When K12PdTi11S30 (P1) is calculated with r²SCANh, the theoretical energy gap is 1.30 eV.
When trigonal Zn3Se2S (P3m1) is calculated with r²SCAN+rVV10, the mean atomic volume is 21.4 Å³/atom.
When the (001) surface of orthorhombic Ni3IrPt6B (Cmcm) (slab: large) is calculated with DFT (r2SCAN), the r²SCAN adsorption energy of H2O is -0.80 eV.
When cubic RhZnSb (Fm-3m) is calculated with r²SCAN+rVV10, the theoretical density is 8.80 g/cm3, the crystal binding energy relative to isolated atoms is 3.83 eV atom⁻¹ and the electronic density of states at the Fermi level N(E_F) is 0.601 per eV per atom.
When triclinic La12CuNi5O24 (P-1) is calculated with r²SCAN+U, the mean atomic volume is 13.7 Å³/atom.
When rhombohedral MgSnTe2 (R-3m) is calculated with HSE06 with spin-orbit coupling, the theoretical energy gap is 0.00 eV.
We ran a learned potential, on a structure that the potential relaxed and DFT didn't on orthorhombic Nd2NiIn (Cmcm) and found that its volume of the MLFF-optimized structure without DFT optimization is 24.51 Å³/atom, its formation energy from a machine-learning potential on its own relaxed structure without DFT relaxation is -0.445 eV atom⁻¹ and its machine-learned force field energy above the hull of competing phases (MLFF-optimised geometry, not optimised by DFT) is 45 meV/atom.
We ran r²SCAN+rVV10 on cubic Tc3As7 (Im-3m) and found that its magnetic moment per atom is 0.00 μB/atom.
We ran r²SCAN+rVV10 on the (001) surface of tetragonal Cu2CdSiS4 (I-42m) and found that its IP is 5.15 eV.
We ran DFT (r2SCAN) on trigonal PdTe3 (P-3m1) and found that its G is 17 GPa and its Young's modulus is 45 GPa.
When mullite-type Bi2Al4O9 is calculated with DFT (r2SCAN), the G is 79 GPa and the Young's modulus is 194 GPa.
We ran DFT (r2SCAN) on hexagonal La7Rh6 (P6_3/m) and found that its G is 21 GPa and its Young's modulus is 56 GPa.
When rhombohedral Ni5Pt3 (R-3m) is calculated with DFT (r2SCAN), the mean atomic volume is 12.8 Å³/atom.
When triclinic Tl3InSn3O12 (P-1) is calculated with DFT (r2SCAN), the G is 56 GPa and the Young's modulus is 150 GPa.
When BaSiSe2S (Pnma) is calculated with hybrid DFT (HSE06), the theoretical energy gap is 2.83 eV.
When cubic SrMgZn3Se5 (P2_13) is calculated with r²SCAN+rVV10, the Wulff-averaged surface energy is 0.54 J m⁻², the flatness of the Wulff polyhedron is 1, the equilibrium crystal shape (ECS) elongation is 1, the particle sphericity from the Wulff construction is 0.96 and the formation energy of a 5-nanometer particle is -1.066 eV atom⁻¹.
We ran DFT (r2SCAN) on orthorhombic Cs2Pt4Ge3Si (Cmcm) and found that its magnetic moment per atom is 0.00 μB/atom.
When trigonal K2Sc6S9 (P-31m) is calculated with DFT (r2SCAN), the theoretical density is 2.79 g/cm3, the formation energy with respect to competing phases is 19 meV/atom, the crystal binding energy relative to isolated atoms is 5.20 eV atom⁻¹ and the electronic density of states at the Fermi level N(E_F) is 0.30 per eV per atom.
When monoclinic Si7O4N2 (P2_1) is calculated with DFT (r2SCAN), the magnetic moment per atom is 0.00 μB/atom.
We ran DFT (r2SCAN) on tetragonal Os2Al2Si (P4/mmm) and found that its magnetic moment per atom is 0.00 μB/atom.
We ran r²SCAN+rVV10, against HSE06's band edges on P on S's site in NdSI (Pca21) (remark: 4f levels left out) and found that its donor depth below E_c is 2.05 eV, its acceptor ionization energy ΔE_A from the valence band edge is 1.18 eV and its min(E_T − E_V, E_C − E_T) for the deepest defect level is 1.18 eV.
When the point defect H_i in tetragonal LiY2Mg10Si (P4/nmm) is calculated with DFT (r2SCAN), the binding energy E_b of one inserted H atom is 1.11 eV, the lattice volume expansion due to a single hydrogen interstitial is -1.7 Å3 and the change in total cell magnetisation on addition of one hydrogen atom is -0.68 μB.
When Mg12As3N5 (Ia-3d) is calculated with r²SCAN+rVV10, the magnetic moment per atom is 0.00 μB/atom.
When cubic Ta3Al (Pm-3n) is calculated with DFT (PBEsol), the formation energy from the elements is -0.11 eV atom⁻¹. As measured, Ta3Al (phase not stated) has a formation enthalpy of -37.2 kJ/mol (298 K, Knudsen effusion mass spectrometry).